(111) surface of germanium with every outermost atom terminated by a single hydrogen atom, etch step (*Ge)GeH2Cl → *GeH + GeHCl(g) (GeHCl leaving), 1.25 nm² cell; rev-vdW-DF2//r2SCAN+rVV10 (remark: r2SCAN+rVV10 missed its lab check on desorption); reaction energy (to the separated products) 1.58 eV
Hf2Si2O5N2 with an amorphous structure, reaction Hf-O + NH3 → Hf-NH2 + H-O of one molecule with one Hf-O bond, at one 1.89 Å bond picked as typical, with the attacked Hf bonded to 3 O and 2 N, and the leaving O to 1 Si and 1 Hf at an angle of 157° to the bond; PBE0-D3(BJ) on r2SCAN+rVV10 geometries (remark: the same calculation in r2SCAN+rVV10 missed its lab check on reaction energies; a learned potential made the glass; the search is unsure in glasses with a metal; the attacked bond doesn't fully break); reaction energy (from the free gas and the empty glass, negative if favourable) 1.12 eV
COH* → CO* + H* on D0₂₃-ZrAl3(110), Al-terminated; r2SCAN+rVV10//rev-vdW-DF2 (remark: not checked against measurements); reaction energy (each species adsorbed separately) -0.91 eV
the reaction CH3OH* → CH2OH* + H* on Mo(321) precovered with 1.8 acac per nm², 1.67 nm² cell, acac: acetylacetonate; rev-vdW-DF2 (remark: not checked against measurements; the layer has a lower arrangement that the search missed); reaction energy (each species adsorbed separately) -0.66 eV
otherwise clean Si(001)-2×1, with one Ge atom just under the site, reaction SiH2Cl* → SiH2* + Cl* (decomposition of an adsorbed fragment; the group's Cl moves to a surface Si atom that is three or more bonds from its site, and its Si atom bonds to a surface Si atom that is two bonds from its site) at the two atoms of one dimer (Si-SiH2Cl and Si-Cl), 2.36 nm² cell; rev-vdW-DF2//r2SCAN+rVV10 (remark: not checked against measurements; a state with two lone dangling bonds may have a lower, spin-polarized form; the reference surface relaxed to a lower form); reaction energy -0.32 eV
hydrogenated amorphous carbon (a-C:H, 36 at.% H, C96H54 cell), reaction C-C + HBr → C-Br + H-C of one molecule with one C-C bond, mean over 2 typical bonds; r2SCAN+rVV10 (remark: this method missed its lab check on reaction energies; the glass is a bond-switching model; many such bonds gave no path; at some sites the product is barely a minimum); reaction energy (from the free gas and the empty glass, negative if favourable) 2.00 eV
organosilicate glass (SiCOH) with one methyl group to each Si (modelled as Si22C22O33H66), reaction Si-CH3 + CH3OH → Si-OCH3 + CH4 of one molecule with one Si-CH3 bond, lowest found in a search over such bonds; r2SCAN+rVV10 (remark: this method missed its lab check on reaction energies; the glass is a bond-switching model); reaction energy (from the free gas and the empty glass, with the by-product removed to the gas, negative if favourable) -1.40 eV
the reaction HfNBr3* → HfNBr2* + Br* on Hf/N-terminated HfN(100); optB88-vdW//rev-vdW-DF2 (remark: this method puts whole depositions too far uphill); reaction energy (each species adsorbed separately) 0.29 eV
α-cristobalite SiO2(101) with a single-silanol surface concentration of 4.9 × 10¹⁴ cm⁻², reaction O-InEt2* + H2O → O-InEt(OH)* + C2H6 (co-reactant's ligand exchange; following O-H* + InEt3 → O-InEt2* + C2H6; the grafted In is bonded to one O and one OH of the surface), 1.63 nm² cell; r2SCAN+rVV10 (remark: not checked against measurements); reaction energy (from the separated reactants to the separated products) -0.40 eV; reaction energy (from the separated reactants to the separated products, at the best site found) -0.95 eV; reaction energy (from the separated reactants to the adsorbed products, before desorption) -0.73 eV; desorption energy of the gaseous product 0.33 eV
HfSiO4 with an amorphous structure, reaction Hf-O + HBr → Hf-Br + H-O of one molecule with one Hf-O bond, at one 2.17 Å bond picked as typical, with the attacked Hf bonded to 6 O, and the leaving O to 3 Hf at angles of 104° and 121° to the bond; r2SCAN+rVV10 (remark: this method missed its lab check on reaction energies; a learned potential made the glass; other bonds change too; the search is unsure in glasses with a metal; the molecule falls apart with no barrier); reaction energy (from the free gas and the empty glass, negative if favourable) 0.53 eV
reaction CuI* + H* → Cu* + HI* on Al/Cu-terminated η2-CuAl(001) (axes b < c < a); rev-vdW-DF2 (remark: this method puts whole depositions too far uphill); reaction energy (each species adsorbed separately) 2.03 eV
cyclo[CH2CH2CH2CHCH]* → cyclo[CH2CH2CHCHCH]* + H* on Al/Ru-terminated RuAl(110); rev-vdW-DF2 (remark: not checked against measurements); reaction energy (each species adsorbed separately) -0.29 eV
dissociation of adsorbed N2H4 into adsorbed NH2NH and H on Ir(111) at an EtCp precoverage of 1.9 nm⁻², 1.61 nm² cell; r2SCAN+rVV10//rev-vdW-DF2 (remark: not checked against measurements); reaction energy (each species adsorbed separately) -0.16 eV
GeS2 with an amorphous structure, reaction Ge-S + H2S → Ge-SH + H-S of one molecule with one Ge-S bond, lowest found in a search over such bonds; rev-vdW-DF2 on r2SCAN+rVV10 geometries (remark: the same calculation in r2SCAN+rVV10 missed its lab check on reaction energies; a learned potential made the glass; the attacked bond doesn't fully break); reaction energy (from the free gas and the empty glass, negative if favourable) -0.86 eV
CaMgSi2O6 with an amorphous structure, reaction Ca-O + HF → Ca-F + H-O of one molecule with one Ca-O bond, at one 2.26 Å bond picked as typical, with the attacked Ca bonded to 6 O, and the leaving O to 1 Si and 3 Ca at angles of 90°, 117° and 127° to the bond; PBE0-D3(BJ) on r2SCAN+rVV10 geometries (remark: the same calculation in r2SCAN+rVV10 missed its lab check on reaction energies; a learned potential made the glass; other bonds change too; the search is unsure in glasses with a metal; the molecule falls apart with no barrier; the attacked bond doesn't fully break; includes a lasting rearrangement of the glass); reaction energy (from the free gas and the empty glass, negative if favourable) 0.16 eV
fluorinated wurtzite ZnO (10-10) surface with an F coverage of 11.9 nm⁻², ligand transfer F* + PCl3 → Cl* + PFCl2, which hands Cl to a top Zn atom (originally bonded to 4 F and 1 O), 1.34 nm² cell; RPBE//r2SCAN+rVV10 (remark: not checked against measurements; the product has a lower form; the surface is metastable, as it has a lower form); reaction energy (from the separated reactants to the separated products) 0.64 eV; desorption energy of the gaseous product -0.43 eV
4H-SiC(000-1) with a single hydrogen atom chemisorbed on each first-layer C atom, etch step (*Si)3CH + NF2(g) → (*Si)3C• + NHF2(g) (NF2• taking H), 0.98 nm² cell; RPBE//r2SCAN+rVV10 (remark: not checked against measurements; on the hexagonally stacked one of this polytype's two terraces; the product is barely a minimum); reaction energy (from the separated reactants to the adsorbed products, before desorption) 0.93 eV; desorption energy of the gaseous product 0.13 eV
reaction Ni(CH3NC(CH3)NCH2)(Me-amd)* → Ni(Me-amd)* + CH3NC(CH3)NCH2* on Ni/Si-terminated NiSi(010) (axes b < a < c), Me-amd: N,N'-dimethylacetamidinate; optB88-vdW//rev-vdW-DF2 (remark: this method puts whole depositions too far uphill; the surface itself rearranges); reaction energy (each species adsorbed separately) -1.22 eV
bare W(110) surface, reaction W(CO)5* → W(CO)4* + CO* (further dissociation; following W(CO)6 → W(CO)5* + CO*; the grafted W is bonded to four W of the surface), 1.13 nm² cell; r2SCAN+rVV10 (remark: not checked against measurements); reaction energy 0.21 eV; reaction energy (to the product, at the best site found) -0.33 eV
otherwise clean germanium(001)-2×1 with one gallium atom bonded to the first atom as its dimer partner, reaction Cl* + H* → HCl(g) (recombinative desorption) at neighbouring atoms of two dimers in one row (Ge-Cl and Ge-H), 2.56 nm² cell; rev-vdW-DF2//r2SCAN+rVV10 (remark: not checked against measurements); reaction energy (to the separated products) 1.49 eV; reaction energy (to the adsorbed products, before desorption) 1.47 eV; desorption energy of the gaseous product 0.02 eV
InN (11-20) surface, otherwise clean, reaction OH* → O* + H* (decomposition of an adsorbed fragment; the group's H moves to a surface N atom that is three or more bonds from its site, and its O atom bonds to a surface In atom that is two bonds from its site) at two bonded surface atoms (In-OH and N-H), 1.40 nm² cell; ωB97M-V//r2SCAN+rVV10 (remark: not checked against measurements; the reference surface relaxed to a lower form); reaction energy 0.65 eV
reaction RhO(MeCp)* → RhO* + (MeCp)* on Rh(100); optB88-vdW//rev-vdW-DF2 (remark: this method puts whole depositions too far uphill; a bond is so stretched that an adsorbate may be little more than its pieces); reaction energy (each species adsorbed separately) -0.26 eV
the reaction Ru(C2H5)Cp(CO)2* + H* → Ru(C2H5)(CO)2* + CpH* on Ru(10-11); r2SCAN+rVV10//rev-vdW-DF2 (remark: this method puts whole depositions too far uphill); reaction energy (each species adsorbed separately) -1.01 eV
SiCl2(a) → SiCl(a) + Cl(a) on the Si-terminated (110) face of Mo5Si3; RPBE//rev-vdW-DF2 (remark: not checked against measurements); reaction energy (each species adsorbed separately) -0.22 eV
the reaction CH2C(OH)CHCO* → CH2C(O)CHCO* + H* on Pt(111); rev-vdW-DF2 (remark: not checked against measurements); reaction energy (each species adsorbed separately) 0.18 eV
amorphous Si3N4 functionalized with NH2 (4.3/nm²) and NH (4.3/nm²), etch step (*N)SiF3 + HF(g) + HF(g) → *NH + HF(g) + SiF4(g) (HF breaking the last Si-N back bond, with a second HF as the proton's relay; once the site has reacted with 2 HF), at the Si that starts bonded to F at 1.57, F at 1.58, F at 1.59 and N at 1.68 Å, whose 1.68 Å bond breaks, 1.16 nm² cell; r2SCAN+rVV10 (remark: not checked against measurements; one patch of a glass that a learned potential made; one site of one small amorphous model; the reference surface relaxed to a lower form; the surface is metastable, as it has a lower form); reaction energy (from the separated reactants to the separated products, at the best site found) -0.77 eV
splitting of adsorbed CO2 into adsorbed CO and one O adatom on the Si-terminated (112) face of tetragonal MoSi2 precovered with oxygen at an areal density of 12.1 atoms/nm², 1.24 nm² cell; r2SCAN+rVV10//rev-vdW-DF2 (remark: not checked against measurements; the surface itself rearranges; the layer rearranges into a higher form than its reference, and a lower one may exist; the layer has a lower arrangement that the search missed; may include a further rebuilding of the surface); reaction energy (each species adsorbed separately) -0.47 eV
Re(0001) with a terrace Cl coverage of 1.0 nm⁻², etch step *ReO3 + *Cl → ReO3Cl(g) (the Re is an adatom, and takes Cl from the terrace), 1.05 nm² cell; r2SCAN+rVV10 (remark: not checked against measurements); reaction energy (to the separated products) 4.53 eV; reaction energy (to the adsorbed product in its lowest form found) 1.03 eV; desorption energy of the gaseous product (from its lowest adsorbed form found) 3.50 eV
sp²-bonded amorphous BN, reaction B-N + HCl → B-Cl + H-N of one molecule with one B-N bond, at one 1.47 Å bond picked as typical, with the attacked B bonded to 3 N, and the leaving N to 3 B at angles of 110° and 122° to the bond; r2SCAN+rVV10 (remark: this method missed its lab check on reaction energies; the glass is a bond-switching model; the molecule splits at another bond first); reaction energy (from the free gas and the empty glass, negative if favourable) -0.13 eV
GaAs (110) surface, otherwise clean, reaction In(CH3)2* → InCH3* + CH3* (decomposition of an adsorbed fragment; the group's CH3 moves to a surface Ga atom that is three or more bonds from its site, and its In atom bonds to a surface As atom that is two bonds from its site) at two bonded surface atoms (Ga-CH3 and As-In(CH3)2), 1.35 nm² cell; HSE06-D3(BJ)//r2SCAN+rVV10 (remark: not checked against measurements; the surface rearranged as it relaxed); reaction energy (to the product, at the best site found) -0.09 eV
surface reaction SiH2Cl2* → SiH2Cl* + Cl* over CoSi(100) (Co/Si termination) at a Me-amd coverage of 3.2 per nm², 1.56 nm² cell, Me-amd: N,N'-dimethylacetamidinate; r2SCAN+rVV10//rev-vdW-DF2 (remark: not checked against measurements; it may split as it lands; the layer rearranges into a lower form than its reference; the layer has a lower arrangement that the search missed; the slab's lower magnetic state isn't used); reaction energy (each species adsorbed separately) -1.06 eV
CH3CC(a) → CH2CC(a) + H(a) on the Al-terminated (100) face of NiAl; optB88-vdW//rev-vdW-DF2 (remark: not checked against measurements); reaction energy (each species adsorbed separately) -0.33 eV